FeCo2NiPd (P1) | MS1 (remark: doubtful: it includes the strain energy of another functional's geometry) | total energy with respect to the P1̄ configuration with 80% unlike-atom pairs: 21.47 meV/atom